HSEsol run on ordered Hf₀.₇₅Ti₀.₂₅P, thin film exposing the (112̄0) face, with a thickness of about 7 Å finished: electronic density of states near the Fermi level (within about 0.2 eV) = 0.433 states/eV per atom
N12 run on Ti₂Ru₃Al (space group P4/mmm) finished: electronic density of states near the Fermi level (within about 0.2 eV) = 0.401 states/eV per atom
DFT (PBEsol) run on CoNi₂Al₂, thin film exposing the (001) face, thickness t ≈ 7 Å (ordered-cell indices), Cu substitution at the outermost Ni sites finished: electronic density of states near the Fermi level (within about 0.2 eV) = 0.414 states/eV per atom, spin polarization ratio near the Fermi energy = 31.72 %, largest local magnetic moment (spin contribution) = 0.308 Bohr magnetons
vdW-DF2 run on BaCu₂P₂ (space group I4/mmm) finished: electronic density of states near the Fermi level (within about 0.2 eV) = 0.524 states/eV per atom
HSE03 run on MgLaCu₂, thin film exposing the (101̄0) face, thickness ~8 Å, Ag replacing the outermost Cu atoms finished: electronic density of states near the Fermi level (within about 0.2 eV) = 0.615 states/eV per atom
r2SCAN meta-GGA run on SrAu₂AgGe (space group Imm2) finished: electronic density of states near the Fermi level (within about 0.2 eV) = 0.408 states/eV per atom
HSE06 hybrid DFT run on SrIr2SnSb (space group P4/nmm), (100) surface, 8.8 Å film finished: electronic density of states near the Fermi level (within about 0.2 eV) = 0.390 states/eV per atom
HSE06 hybrid DFT run on ZrIn₂Al (space group I4/mmm), (100) slab, 6.2 Å thick film finished: electronic density of states near the Fermi level (within about 0.2 eV) = 0.504 states/eV per atom
DFT (PBEsol) run on NdRh₂B₂C (space group I4/mmm), (100) slab, 3.8 Å thick film (remark: doubtful) finished: electronic density of states near the Fermi level (within about 0.2 eV) = 1.127 states/eV per atom, spin polarization ratio near the Fermi energy = 66.28 %
HSE12s run on V4GeSiN2 (space group P-6m2) finished: electronic density of states near the Fermi level (within about 0.2 eV) = 0.690 states/eV per atom
r2SCAN meta-GGA run on SrZnGa (space group P63/mmc) finished: electronic density of states near the Fermi level (within about 0.2 eV) = 0.763 states/eV per atom
DFT (PBEsol) run on YFe₄Sn₆, thin film exposing the (001) face, slab thickness of about 9 Å, surface indexed in the ordered cell finished: electronic density of states near the Fermi level (within about 0.2 eV) = 0.761 states/eV per atom, spin polarization ratio near the Fermi energy = -29.30 %, largest local magnetic moment (spin contribution) = 1.858 Bohr magnetons
DFT-LDA run on HfPtCuIn (space group F4̄3m) finished: electronic density of states near the Fermi level (within about 0.2 eV) = 0.376 states/eV per atom, mean Fermi speed = 4.690 10⁵ m/s
HSE06 hybrid DFT run on V₅Mo₂, thin film exposing the (100) face, slab thickness ca. 9 Å, Miller indices {332} in the underlying cubic lattice, Ta substitution at the outermost V positions finished: electronic density of states near the Fermi level (within about 0.2 eV) = 0.577 states/eV per atom
WC run on AuCuIn₄ (space group P4/mmm), (101) slab, 3.7 Å thick film finished: electronic density of states near the Fermi level (within about 0.2 eV) = 0.423 states/eV per atom
optB86b-vdW run on ZrAu2 (space group I4/mmm) finished: electronic density of states near the Fermi level (within about 0.2 eV) = 0.580 states/eV per atom, mean Fermi speed = 2.442 10⁵ m/s
r2SCAN meta-GGA run on Co₃Pd₂Ni₃ (space group R3m), (112̄0) slab, 3.8 Å thick film finished: electronic density of states near the Fermi level (within about 0.2 eV) = 0.879 states/eV per atom, largest local magnetic moment (spin contribution) = 2.193 Bohr magnetons
HSE06 hybrid DFT run on PtSbAs (space group P2₁/c), (100) slab, 12.5 Å thick film finished: electronic density of states near the Fermi level (within about 0.2 eV) = 0.173 states/eV per atom
DFT (PBEsol) run on Zr₃Nb₂N₅ (space group C2/m), (100) slab, 13.8 Å thick film finished: electronic density of states near the Fermi level (within about 0.2 eV) = 0.457 states/eV per atom
DFT (PBEsol) run on Sr₂Pt₂InSn₃ (space group Cm) finished: electronic density of states near the Fermi level (within about 0.2 eV) = 0.376 states/eV per atom, Hill-averaged shear modulus GH = 30.24 GPa, VRH-averaged elastic modulus E = 77.94 GPa, ν_VRH = 0.289, longitudinal wave speed cL in a polycrystal = 3.380 km s⁻¹, transverse elastic wave velocity in the polycrystal = 1.841 km s⁻¹
mTASK run on SmCu₂Sn₂ (space group P4/nmm) finished: electronic density of states near the Fermi level (within about 0.2 eV) = 1.266 states/eV per atom, spin polarization ratio near the Fermi energy = 67.06 %, largest local magnetic moment (spin contribution) = 5.505 Bohr magnetons
DFT (PBEsol) run on IrRh₂ (space group I4₁/amd), (001) slab, 5.7 Å thick film finished: electronic density of states near the Fermi level (within about 0.2 eV) = 1.456 states/eV per atom
r2SCAN meta-GGA run on CsK₂Au₂, thin film exposing the (100) face, slab thickness of about 10 Å, surface indexed in the ordered cell finished: electronic density of states near the Fermi level (within about 0.2 eV) = 0.490 states/eV per atom
DFT (PBEsol) run on Au6GeBi2 (space group P-3m1), (0001) surface, 5.8 Å film (remark: doubtful) finished: electronic density of states near the Fermi level (within about 0.2 eV) = 0.378 states/eV per atom
HSE06 hybrid DFT run on FePt₃Ni₄ (space group Immm), (010) slab, 9.4 Å thick film finished: electronic density of states near the Fermi level (within about 0.2 eV) = 0.286 states/eV per atom, largest local magnetic moment (spin contribution) = 3.696 Bohr magnetons
HISS run on Ba₂SnBi₂ (space group Immm), (001) slab, 5.1 Å thick film finished: electronic density of states near the Fermi level (within about 0.2 eV) = 0.852 states/eV per atom
r2SCAN meta-GGA run on Mg2Rh (space group Cmcm) finished: electronic density of states near the Fermi level (within about 0.2 eV) = 0.271 states/eV per atom
DFT (PBEsol) run on Pt₃Cu (space group R3̄m), (101̄0) slab, 3.9 Å thick film finished: electronic density of states near the Fermi level (within about 0.2 eV) = 1.281 states/eV per atom
rMS-RPBEl run on CaAu₂AgAl₂ (space group P3̄m1), (112̄0) slab, 4.4 Å thick film (remark: doubtful) finished: electronic density of states near the Fermi level (within about 0.2 eV) = 0.643 states/eV per atom
N12 run on Hf₄InC₂Sb, thin film exposing the (112̄0) face, thickness t ≈ 8 Å (ordered-cell indices), As substitution at the outermost Sb sites finished: electronic density of states near the Fermi level (within about 0.2 eV) = 0.532 states/eV per atom
BEEF-vdW run on Mg₃Sc₄Ru (space group P4/mmm) finished: electronic density of states near the Fermi level (within about 0.2 eV) = 0.781 states/eV per atom
r2SCAN meta-GGA run on Sc3GeTe2 (space group Fddd), (010) surface, 8.5 Å film finished: electronic density of states near the Fermi level (within about 0.2 eV) = 0.399 states/eV per atom